Mn-substituted polar orthorhombic Hf0.5Zr0.5O2 with Mn on 3.12% of cation sites and 1.56% of the O sites vacant to compensate it, stress-free, one quasi-random Zr16Hf15MnO63 cell, single domain, axis 1 the long one and 3 along the polarization as counted from fluorite; HSE (remark: not checked against measurements); piezoelectric stress coefficient e33 -1.16 C/m²; piezoelectric stress coefficient e31 -1.72 C/m²; piezoelectric stress coefficient e32 -1.52 C/m²; piezoelectric stress coefficient e15 -0.28 C/m²; piezoelectric stress coefficient e24 0.57 C/m²
Ba-substituted polar orthorhombic ZrO2 with Ba on 6.25% of cation sites and 3.12% of the O sites vacant to compensate it, (001) film at 0% biaxial strain, one quasi-random Zr30Ba2O62 cell, single domain, axis 1 the long one and 3 along the polarization as counted from fluorite; LDA (remark: not checked against measurements); piezoelectric stress coefficient e33 -1.95 C/m²; piezoelectric stress coefficient e31 -1.12 C/m²; piezoelectric stress coefficient e32 -2.16 C/m²; piezoelectric stress coefficient e15 -0.20 C/m²; piezoelectric stress coefficient e24 0.57 C/m²
Mg-Ti co-doped wurtzite AlN with 16.7% Mg and 16.7% Ti on the cation sites, stress-free, one quasi-random Al32Mg8Ti8N48 cell, single domain; r²SCAN (remark: not checked against measurements); piezoelectric stress coefficient e33 1.82 C/m²; piezoelectric stress coefficient e31 -0.56 C/m²; piezoelectric stress coefficient e15 -0.21 C/m²; clamped-film piezoelectric coefficient e31,f -1.39 C/m²
polar orthorhombic (Pca21) Hf0.5Zr0.5O2 with Y on 3.12% of the cation sites and H on 1.56% of the anion sites, stress-free, one quasi-random Zr16Hf15YO63H cell, single domain, axis 1 the long one and 3 along the polarization as counted from fluorite; LDA (remark: not checked against measurements); piezoelectric stress coefficient e33 -1.59 C/m²; piezoelectric stress coefficient e31 -1.13 C/m²; piezoelectric stress coefficient e32 -1.50 C/m²; piezoelectric stress coefficient e15 -0.14 C/m²; piezoelectric stress coefficient e24 0.72 C/m²
aluminum-substituted HfO2 in the ferroelectric o-phase (Pca21) with a cation doping level of 6.25%, a compensating vacancy concentration of 1.56% of O sites and sequential dopant filling of adjacent (001) cation layers, stress-free, Hf30Al2O63 cell, single domain, axis 1 the long one and 3 along the polarization as counted from fluorite; LDA (remark: not checked against measurements); piezoelectric stress coefficient e33 -1.36 C/m²; piezoelectric stress coefficient e31 -1.45 C/m²; piezoelectric stress coefficient e32 -1.30 C/m²; piezoelectric stress coefficient e15 -0.17 C/m²; piezoelectric stress coefficient e24 0.71 C/m²
Pca2₁ Hf0.5Zr0.5O2 with 6.25% Ti on the cation sites, (001) film at -1% biaxial strain, one quasi-random Hf15Zr15Ti2O64 cell, single domain, axis 1 the long one and 3 along the polarization as counted from fluorite; LDA (remark: not checked against measurements); piezoelectric stress coefficient e33 -1.34 C/m²; piezoelectric stress coefficient e31 -1.14 C/m²; piezoelectric stress coefficient e32 -1.65 C/m²; piezoelectric stress coefficient e15 -0.15 C/m²; piezoelectric stress coefficient e24 0.88 C/m²
polar orthorhombic (Pca21) ZrO2 with Y on 6.25% of the cation sites and compensating vacancies on 1.56% of the O sites, (001) film at -3% biaxial strain, one quasi-random Zr30Y2O63 cell, single domain, axis 1 the long one and 3 along the polarization as counted from fluorite; r2SCAN+rVV10 (remark: not checked against measurements; functionals disagree widely); piezoelectric stress coefficient e33 -0.64 C/m²
wurtzite GaN with Ca on 16.7% of the cation sites and Ti on 16.7% of the cation sites, (0001) film at -2% biaxial strain, one quasi-random Ga32Ca8Ti8N48 cell, single domain; r2SCAN+rVV10 (remark: not checked against measurements); piezoelectric stress coefficient e33 0.76 C/m²; piezoelectric stress coefficient e31 -0.62 C/m²; piezoelectric stress coefficient e15 -0.41 C/m²; clamped-film piezoelectric coefficient e31,f -0.95 C/m²
beryllium-doped wurtzite ZnO (50% of cation sites), stress-free, one quasi-random Zn24Be24O48 cell, single domain; HSE (remark: not checked against measurements; functionals disagree widely); piezoelectric stress coefficient e33 -0.10 C/m²
Y-substituted polar orthorhombic HfO2 with Y on 6.25% of cation sites and 1.56% of the O sites vacant to compensate it, (001) film at -3% biaxial strain, one quasi-random Hf30Y2O63 cell, single domain, axis 1 the long one and 3 along the polarization as counted from fluorite; r2SCAN+rVV10 (remark: not checked against measurements; functionals disagree widely); piezoelectric stress coefficient e33 -0.58 C/m²
polar orthorhombic HfO2 whose cation sites are 3.12% Y and 3.12% Gd, with 1.56% of the O sites vacant to compensate, stress-free, one quasi-random Hf30YGdO63 cell, single domain, axis 1 the long one and 3 along the polarization as counted from fluorite; r2SCAN+rVV10 (remark: not checked against measurements); piezoelectric stress coefficient e33 -1.41 C/m²; piezoelectric stress coefficient e31 -1.39 C/m²; piezoelectric stress coefficient e32 -1.45 C/m²; piezoelectric stress coefficient e15 -0.20 C/m²; piezoelectric stress coefficient e24 0.59 C/m²
wurtzite ZnO with Na on 8.33% of the cation sites and Y on 8.33% of the cation sites, stress-free, one quasi-random Zn40Na4Y4O48 cell, single domain; r²SCAN (remark: not checked against measurements); piezoelectric stress coefficient e33 1.54 C/m²; piezoelectric stress coefficient e31 -0.71 C/m²; piezoelectric stress coefficient e15 -0.50 C/m²; clamped-film piezoelectric coefficient e31,f -1.68 C/m²
lutetium-doped wurtzite GaN (50% of cation sites), stress-free, one quasi-random Ga24Lu24N48 cell, single domain; r2SCAN+rVV10 (remark: not checked against measurements); piezoelectric stress coefficient e33 2.41 C/m²; piezoelectric stress coefficient e31 -0.62 C/m²; piezoelectric stress coefficient e15 -0.20 C/m²; clamped-film piezoelectric coefficient e31,f -2.41 C/m²
wurtzite ZnO with Mg on 50% of the cation sites, (0001) film at -2% biaxial strain, one quasi-random Zn24Mg24O48 cell, single domain; LDA (remark: not checked against measurements); piezoelectric stress coefficient e33 1.23 C/m²; piezoelectric stress coefficient e31 -0.74 C/m²; piezoelectric stress coefficient e15 -0.58 C/m²; clamped-film piezoelectric coefficient e31,f -1.34 C/m²
wurtzite AlN with Ca on 16.7% of the cation sites and Si on 16.7% of the cation sites, (0001) film at -3% biaxial strain, one quasi-random Al32Ca8Si8N48 cell, single domain; LDA (remark: not checked against measurements; functionals disagree widely); piezoelectric stress coefficient e33 0.78 C/m²
Gd-substituted polar orthorhombic Hf0.5Zr0.5O2 with Gd on 6.25% of cation sites and 1.56% of the O sites vacant to compensate it, (001) film at +2% biaxial strain, one quasi-random Hf15Zr15Gd2O63 cell, single domain, axis 1 the long one and 3 along the polarization as counted from fluorite; GGA-PBEsol (remark: not checked against measurements); piezoelectric stress coefficient e33 -1.97 C/m²; piezoelectric stress coefficient e31 -2.61 C/m²; piezoelectric stress coefficient e32 -1.86 C/m²; piezoelectric stress coefficient e15 -0.53 C/m²; piezoelectric stress coefficient e24 0.50 C/m²
scandium-doped wurtzite AlN (50% of cation sites), stress-free, one quasi-random Al24Sc24N48 cell, single domain; r2SCAN+rVV10; piezoelectric stress coefficient e33 3.94 C/m²; piezoelectric stress coefficient e31 -0.94 C/m²; piezoelectric stress coefficient e15 -0.12 C/m²; clamped-film piezoelectric coefficient e31,f -5.43 C/m²
Sr-substituted polar orthorhombic HfO2 with Sr on 6.25% of cation sites and 3.12% of the O sites vacant to compensate it, (111) film at -2% biaxial strain, one quasi-random Hf30Sr2O62 cell, single domain, axis 1 the long one and 3 along the polarization as counted from fluorite; GGA-PBEsol (remark: not checked against measurements); piezoelectric stress coefficient e33 -1.55 C/m²; piezoelectric stress coefficient e31 -0.70 C/m²; piezoelectric stress coefficient e32 -1.64 C/m²; piezoelectric stress coefficient e15 -0.08 C/m²; piezoelectric stress coefficient e24 0.61 C/m²
polar orthorhombic (Pca21) ZrO2 with Sn on 6.25% of the cation sites and uncompensated vacancies on 1.56% of the O sites, stress-free, one quasi-random Zr30Sn2O63 cell, single domain, axis 1 the long one and 3 along the polarization as counted from fluorite; LDA (remark: not checked against measurements); piezoelectric stress coefficient e33 -1.75 C/m²; piezoelectric stress coefficient e31 -1.43 C/m²; piezoelectric stress coefficient e32 -1.90 C/m²; piezoelectric stress coefficient e15 -0.23 C/m²; piezoelectric stress coefficient e24 0.73 C/m²
Pca2₁ Hf0.5Zr0.5O2 with Sc on 3.12% and Ta on 3.12% of the cation sites, stress-free, one quasi-random Hf15Zr15ScTaO64 cell, single domain, axis 1 the long one and 3 along the polarization as counted from fluorite; r2SCAN+rVV10 (remark: not checked against measurements); piezoelectric stress coefficient e33 -1.51 C/m²; piezoelectric stress coefficient e31 -1.70 C/m²; piezoelectric stress coefficient e32 -1.66 C/m²; piezoelectric stress coefficient e15 -0.26 C/m²; piezoelectric stress coefficient e24 0.68 C/m²
w-Zn0.67Mg0.33O containing uncompensated V_O at 6.25% of the O sites, stress-free, one quasi-random Zn32Mg16O45 cell, single domain; r²SCAN (remark: not checked against measurements); piezoelectric stress coefficient e33 1.29 C/m²; piezoelectric stress coefficient e31 -0.52 C/m²; piezoelectric stress coefficient e15 -0.35 C/m²; clamped-film piezoelectric coefficient e31,f -1.18 C/m²
Mg-Ge co-doped wurtzite GaN with 16.7% Mg and 16.7% Ge on the cation sites, stress-free, one quasi-random Ga32Mg8Ge8N48 cell, single domain; r²SCAN (remark: not checked against measurements); piezoelectric stress coefficient e33 0.81 C/m²; piezoelectric stress coefficient e31 -0.41 C/m²; piezoelectric stress coefficient e15 -0.28 C/m²; clamped-film piezoelectric coefficient e31,f -0.63 C/m²
Pca2₁ HfO2 with 6.25% Ti on the cation sites, (001) film at 0% biaxial strain, one quasi-random Hf30Ti2O64 cell, single domain, axis 1 the long one and 3 along the polarization as counted from fluorite; r2SCAN+rVV10 (remark: not checked against measurements); piezoelectric stress coefficient e33 -1.57 C/m²; piezoelectric stress coefficient e31 -2.19 C/m²; piezoelectric stress coefficient e32 -1.76 C/m²; piezoelectric stress coefficient e15 -0.38 C/m²; piezoelectric stress coefficient e24 0.65 C/m²
non-centrosymmetric orthorhombic HfO2 (Pca2_1) with a cation-site Al fraction of 12.5%, a compensating O-site vacancy fraction of 3.12% and the dopants filling neighbouring cation sheets one at a time perpendicular to the a direction, stress-free, Hf28Al4O62 cell, single domain, axis 1 the long one and 3 along the polarization as counted from fluorite; r²SCAN (remark: not checked against measurements; the polar phase is strongly distorted); piezoelectric stress coefficient e33 -2.03 C/m²; piezoelectric stress coefficient e31 -2.52 C/m²; piezoelectric stress coefficient e32 -1.44 C/m²; piezoelectric stress coefficient e15 -0.31 C/m²; piezoelectric stress coefficient e24 0.50 C/m²